Calculated properties

Crystal & Symmetry & System & Theory & Remark & P_min, lowest principal value of the elastic dipole tensor Pij (P > 0 for expansion) [eV] & P2, elastic dipole tensor eigenvalue with P1 ≤ P2 ≤ P3 (positive for expansion) [eV] & Elastic dipole tensor, max. principal value (> 0 for expansion) [eV] \\
\hline
rock-salt ZrN & Fm-3m & P–vacancy defect pair (PN–VN), lowest-energy state along the hop path & GGA-PBEsol & not checked against measurements & 17.2 & 20.4 & 20.4 \\